Simulation summary

derived from the RPA on formation and cohesion (on r²SCAN's orbitals) run on Sc3HfH8 (Pm-3m) finished: RPA formation energy per H atom = -0.96 eV